[PBEsol+D3(BJ)] Na2MgSe2 in Ibam (remark: doubtful): directionally averaged hole effective mass (harmonic mean) = 0.554 m0
[RPBE] MgSeTeZn in P3m1: directionally averaged hole effective mass (harmonic mean) = 0.380 m0
[r2SCAN] corundum-type In2O3 (remark: doubtful): directionally averaged hole effective mass (harmonic mean) = 1.633 m0
[SCAN] As2B5P3 in R3m, under biaxial strain of +3% in the (0001) plane: directionally averaged hole effective mass (harmonic mean) = 0.267 m0, ΔE vs. the undeformed cell = 27.56 meV per atom, average in-plane stress (tensile positive) = 11.33 GPa
[r2SCAN] HfO6Pb2Zr in Fm-3m (remark: doubtful): directionally averaged hole effective mass (harmonic mean) = 0.776 m0
[RPBE] wurtzite ClCu: directionally averaged hole effective mass (harmonic mean) = 1.083 m0 [lab value: ClCu (F-43m): hole mass 1.8 m_e (single crystal)]
[LDA] B2LaO6Sc in R-3: directionally averaged hole effective mass (harmonic mean) = 1.810 m0
[PBE+SOC] SSn, 2D form: directionally averaged hole effective mass (harmonic mean) = 0.237 m0
[PBE] Pb2ZrTiO6 in P4/mmm, started as P4/mmm: directionally averaged hole effective mass (harmonic mean) = 0.457 m0, polycrystalline shear modulus in the Voigt-Reuss-Hill approximation = 83.30 GPa, Hill Young's modulus E_H = 213.6 GPa, second-order elastic constant C11 = 276.1 GPa, second-order elastic constant C12 = 117.8 GPa [lab value: PbZr0.5Ti0.5O3 (alloy): shear modulus 30 GPa (ceramic, sample possibly porous)]
[r2SCAN] Al4As3P in Cm, same cell size and shape as Ga4PAs3: directionally averaged hole effective mass (harmonic mean) = 0.360 m0
[PBEsol] CrOBr, sheet, +3% biaxial strain in its plane: directionally averaged hole effective mass (harmonic mean) = 0.554 m0, largest local spin magnetic moment μ_spin = 2.457 μ_B, ΔE vs. the undeformed cell = 19.88 meV per atom, avg. in-plane σ_2D (tension > 0) = 4.816 N/m
[LDA] Cd3Zn3STe5 in Cm, -1.5% biaxial strain in the (001) plane: directionally averaged hole effective mass (harmonic mean) = 0.191 m0, ΔE vs. the undeformed cell = 3.840 meV per atom, average in-plane stress (tensile positive) = -1.450 GPa
[r2SCAN] Al4As2NP in Cm: directionally averaged hole effective mass (harmonic mean) = 0.374 m0
[r2SCAN] Cl3Y in P6_3/m, -2.4% uniaxial deformation along [0001] (remark: doubtful): directionally averaged hole effective mass (harmonic mean) = 1.304 m0
[revTPSS] AgTaO3 in R-3c, -0.75% uniaxial strain along [0001]: directionally averaged hole effective mass (harmonic mean) = 1.837 m0, ΔE vs. the undeformed cell = 0.403 meV per atom, applied uniaxial stress (σ > 0 for tension) = -1.193 GPa
[r2SCAN] perovskite CdCsF3, under biaxial strain of -2.4% in the (001) plane (remark: doubtful): directionally averaged hole effective mass (harmonic mean) = 0.946 m0
[PBEsol] MgSSeZn in P3m1: directionally averaged hole effective mass (harmonic mean) = 0.392 m0
[rev-vdW-DF2] GeSnF4 in P4/nmm: directionally averaged hole effective mass (harmonic mean) = 1.765 m0
[PBEsol] Ga5Al3N8 in P3m1, -1% uniaxial strain along [1-100]: directionally averaged hole effective mass (harmonic mean) = 0.667 m0, ΔE vs. the undeformed cell = 1.063 meV per atom, applied uniaxial stress (σ > 0 for tension) = -2.998 GPa
[LAK] GeO8Si3 in C2, under biaxial strain of -1% in the (001) plane: directionally averaged hole effective mass (harmonic mean) = 2.481 m0
[PBEsol] C8HfSi7 in P3m1: directionally averaged hole effective mass (harmonic mean) = 0.824 m0
[vdW-DF-cx] AlGaN2 in Cm: directionally averaged hole effective mass (harmonic mean) = 0.566 m0
[PBEsol+D3(BJ)-ATM] TiSi3O8 in P-4m2, -1% uniaxial strain along [001]: directionally averaged hole effective mass (harmonic mean) = 1.523 m0
[r2SCAN] CaNa3Se4Y in P-43m: directionally averaged hole effective mass (harmonic mean) = 1.227 m0